DFT results

PBEsol ΔSCF on r²SCAN+rVV10 geometries run on amorphous HfO₂ with 6.7 OH groups/nm², C atom (in C4H12HfN2; bonded to 3 H and N; one of 4 alike) of the adsorbed product of the step O-H* + O-Hf(NMe2)3* → (O)2Hf(NMe2)2* + HNMe2 (earlier: Hf(NMe2)4 binds at O-H and loses NMe2 as HNMe2), areal coverage of 0.84 per square nanometer (remark: its lab check passed, but had no case like this; one small patch, and a learned potential made the glass; the product may have lower forms) finished: binding energy E_b of the carbon 1s level with respect to the vacuum level of the surface without adsorbates (calibrated to one measured line) = 289.56 eV
PBEsol ΔSCF on r²SCAN+rVV10 geometries run on bare (010) surface of NiSi (space group Pnma, b < a and b < c), C atom (bonded to H, 2 C and Ru, and to Ni of the surface) of intact adsorbed RuCp2, areal coverage of 0.89 per square nanometer (remark: its lab check passed, but had no case like this; the thin slab distorts; the surface is metastable, as it has a lower form; partly dissociated, with a bond stretched by over 18%) finished: C 1s BE (vs. E_F, one-point calibration to experiment) = 284.80 eV